{"compound": "polar orthorhombic Hf0.5Zr0.5O2 (space group 29) with cation-site Ba at 6.25% and compensating O vacancies on 3.12% of the O sublattice", "system": "ε = +2% (biaxial), (111) film, Hf15Zr15Ba2O62 SQS supercell, uniform P reversal, oxygen moving across the cation planes via a Pbcm structure", "method": "r²SCAN", "remark": "not checked against measurements; the polar phase is strongly distorted", "switching barrier [meV per formula unit]": 147.6, "energy of the reversed state relative to the start, with the dopants left in place [meV per formula unit]": 7.7, "spontaneous polarization (half the charge switched along c) [μC/cm²]": 72.7}
{"compound": "polar orthorhombic HfO2 with Ce substituting for 12.5% of the cations", "system": "0% biaxially strained (111) film, disorder represented by a single Hf28Ce4O64 SQS, concerted polarization flip, polar and spacer layers exchanging roles", "method": "r²SCAN+rVV10", "remark": "not checked against measurements; another path to the same state is lower", "switching barrier [meV per formula unit]": 75.7}
{"compound": "polar orthorhombic HfO2 (space group Pca2_1) with 3.12% of the cations replaced by Sr and 3.12% by Mo", "system": "unstressed, one Hf30SrMoO64 SQS, +P to −P along the lowest unconstrained path located, 32 f.u. switched", "method": "HSE06 on r²SCAN+rVV10 geometries", "remark": "not checked against measurements", "switching barrier [meV per formula unit]": 30.7}
{"compound": "wurtzite AlN with B on 12.5% of the cation sites and Gd on 12.5% of the cation sites", "system": "stress-free, one quasi-random Al36B6Gd6N48 cell, uniform polarization reversal through the layered hexagonal structure", "method": "r²SCAN+rVV10", "remark": "not checked against measurements", "switching barrier [meV per formula unit]": 291.7, "energy of the reversed state relative to the start, with the dopants left in place [meV per formula unit]": -21.3}
{"compound": "polar orthorhombic Hf0.25Zr0.75O2 with Ti substituting for 6.25% of the cations", "system": "zero stress, single Zr23Hf7Ti2O64 SQS cell, homogeneous polarization switching with polar and spacer layers interchanged", "method": "HSE06 on r²SCAN+rVV10 geometries", "remark": "not checked against measurements; may be too low, as this method's own top may lie elsewhere; another path to the same state is lower", "switching barrier [meV per formula unit]": 27.3}
{"compound": "polar orthorhombic ZrO2 (space group Pca2_1) with 3.12% of the cations replaced by Ba and 3.12% by W", "system": "unstressed, one Zr30BaWO64 SQS, +P to −P along the lowest unconstrained path located, 32 f.u. switched", "method": "HSE06 on r²SCAN+rVV10 geometries", "remark": "not checked against measurements", "switching barrier [meV per formula unit]": 9.5}
{"compound": "polar orthorhombic (Pca21) ZrO2 with Y on 9.38% of the cation sites and V on 9.38% of the cation sites", "system": "stress-free, one quasi-random Zr26Y3V3O64 cell, lowest unconstrained path found for polarization reversal in 32 formula units", "method": "HSE06 on r²SCAN+rVV10 geometries", "remark": "not checked against measurements; the polar phase is strongly distorted; the path passes a structure below both polar states", "switching barrier [meV per formula unit]": 11.8}
{"compound": "Zn/Ge co-substituted wurtzite GaN with cation-site fractions of 16.7% Zn and 16.7% Ge", "system": "unstressed, one Ga32Zn8Ge8N48 SQS, +P to −P along the lowest unconstrained path located, 48 f.u. switched", "method": "HSE06 on r²SCAN+rVV10 geometries", "remark": "not checked against measurements", "switching barrier [meV per formula unit]": 100.7}
{"compound": "B/La co-substituted wurtzite AlN with cation-site fractions of 12.5% B and 12.5% La", "system": "unstressed, one Al36B6La6N48 SQS, +P to −P along the lowest unconstrained path located, 48 f.u. switched", "method": "GGA-PBEsol", "remark": "not checked against measurements", "switching barrier [meV per formula unit]": 31.8}
{"compound": "cation-deficient wurtzite AlN with 2.08% of cation sites vacant to compensate Si on 6.25% of cation sites", "system": "(0001) layer, 0% biaxial strain, one quasi-random Al44Si3N48 structure, lowest polarization-inversion path found with no constraint on the path, 48 formula units", "method": "r²SCAN+rVV10", "remark": "not checked against measurements", "switching barrier [meV per formula unit]": 71.5}
{"compound": "polar orthorhombic ZrO2 (space group Pca2_1) with 6.25% of the cations replaced by Ca and 12.5% by Ta", "system": "unstressed, one Zr26Ta4Ca2O64 SQS, +P to −P along the lowest unconstrained path located, 32 f.u. switched", "method": "HSE06 on r²SCAN+rVV10 geometries", "remark": "not checked against measurements", "switching barrier [meV per formula unit]": 24.9}
{"compound": "cation-deficient wurtzite ZnO with 4.17% of cation sites vacant to compensate Ce on 4.17% of cation sites", "system": "unstressed, one Zn44Ce2O48 SQS, +P to −P along the lowest unconstrained path located, 48 f.u. switched", "method": "HSE06 on r²SCAN+rVV10 geometries", "remark": "not checked against measurements", "switching barrier [meV per formula unit]": 48.4}
{"compound": "polar orthorhombic Hf0.75Zr0.25O2 with Ti substituting for 6.25% of the cations", "system": "unstressed, one Hf23Zr7Ti2O64 SQS, +P to −P along the lowest unconstrained path located, 32 f.u. switched", "method": "GGA-PBEsol", "remark": "not checked against measurements", "switching barrier [meV per formula unit]": 55.5}
{"compound": "Mg/Ge co-substituted wurtzite AlN with cation-site fractions of 12.5% Mg and 12.5% Ge", "system": "no applied stress, one quasirandom Al36Mg6Ge6N48 supercell, single-domain homogeneous reversal by way of the h-BN-type structure", "method": "LDA", "remark": "not checked against measurements", "switching barrier [meV per formula unit]": 201.6, "energy of the reversed state relative to the start, with the dopants left in place [meV per formula unit]": -3.5, "spontaneous polarization (half the charge switched along c) [μC/cm²]": 134.3}
{"compound": "polar orthorhombic (Pca21) ZrO2 with Ti on 12.5% of the cation sites", "system": "(001) film at 0% biaxial strain, one quasi-random Zr28Ti4O64 cell, uniform polarization reversal with the polar and spacer layers swapping roles", "method": "HSE06 on r²SCAN+rVV10 geometries", "remark": "not checked against measurements", "switching barrier [meV per formula unit]": 24.4}
{"compound": "polar orthorhombic ZrO2 whose cation sites are 6.25% La and 6.25% Sc, with 3.12% of the O sites vacant to compensate", "system": "zero stress, single Zr28La2Sc2O62 SQS cell, homogeneous polarization switching with polar and spacer layers interchanged", "method": "r²SCAN+rVV10", "remark": "not checked against measurements; a more distorted form of the stress-free polar phase is lower; includes an atom's hop to another site", "switching barrier [meV per formula unit]": 21.7, "energy of the reversed state relative to the start, with the dopants left in place [meV per formula unit]": -2.5, "spontaneous polarization (half the charge switched along c) [μC/cm²]": 43.1}